Computed values

r²SCAN gives CoCrSi2 (space group P21) a density of states within about 0.2 eV of the Fermi level of 0.476 states/eV per atom, a spin polarisation near the Fermi level of -32.77 % and a largest spin moment on one atom of 0.844 μB.
LDA gives ZrMoSe2Te2 (space group Pm) a density of states within about 0.2 eV of the Fermi level of 0.570 states/eV per atom.
PBEsol predicts that a V2CSi(11-20) slab (space group R-3m, rhombohedral) (thickness t = 7.2 Å) has a density of states within about 0.2 eV of the Fermi level of 0.924 states/eV per atom.
r²SCAN predicts that the (10-10) surface of Ti2CN (space group R-3m) (4.3 Å film) has a density of states within about 0.2 eV of the Fermi level of 0.513 states/eV per atom.
rVV10 predicts that a thin (110)-oriented layer of ScS (approx. thickness 9 Å, La instead of the outermost Sc) has a density of states within about 0.2 eV of the Fermi level of 0.755 states/eV per atom.
WC gives MoW2 (space group I4/mmm, tetragonal) a density of states within about 0.2 eV of the Fermi level of 0.521 states/eV per atom.
r²SCAN predicts that a Si9C(11-20) slab (space group R3m, rhombohedral) (thickness t = 7.4 Å) (remark: doubtful) has a density of states within about 0.2 eV of the Fermi level of 0.145 states/eV per atom.
PBEsol predicts that the (111) surface of FeIr3 (space group Pm-3m) (4.3 Å film) (remark: doubtful) has a density of states within about 0.2 eV of the Fermi level of 1.970 states/eV per atom.
vdW-DF-cx gives the (010) surface of TiSi (space group Cmmm) (8.4 Å film) a density of states within about 0.2 eV of the Fermi level of 0.872 states/eV per atom.
LDA predicts that the (010) surface of WSiGe (space group Cmmm) (8.0 Å film) has a density of states within about 0.2 eV of the Fermi level of 0.461 states/eV per atom.
PBE predicts that a CoFe2Mn(11-20) slab (space group P3m1, trigonal) (thickness t = 6.1 Å) (remark: doubtful) has a density of states within about 0.2 eV of the Fermi level of 2.053 states/eV per atom.
PBE+rVV10L gives an A15 Ta(001) slab (thickness t = 8.5 Å) a density of states within about 0.2 eV of the Fermi level of 1.461 states/eV per atom.
PBE predicts that a GaCoAgO3(100) slab (space group Pmn21, orthorhombic) (thickness t = 8.0 Å) has a density of states within about 0.2 eV of the Fermi level of 0.313 states/eV per atom, a spin polarisation near the Fermi level of -80.98 % and a largest spin moment on one atom of 2.479 μB.
PBE gives a (0001) film of TaGe2 (about 11 Å thick) a density of states within about 0.2 eV of the Fermi level of 0.709 states/eV per atom.
WC gives a (100) film of TiSi2 (about 7 Å thick) a density of states within about 0.2 eV of the Fermi level of 0.635 states/eV per atom.
PBE gives the (11-20) surface of TiAs (space group P63/mmc) (3.6 Å film) a density of states within about 0.2 eV of the Fermi level of 0.745 states/eV per atom.